Ba2Mg3 (space group Fdd2)
functional: r2SCAN
nearest neighbours (Mg–Mg): 3.12 Å
nearest neighbours (Ba–Mg): 3.69 Å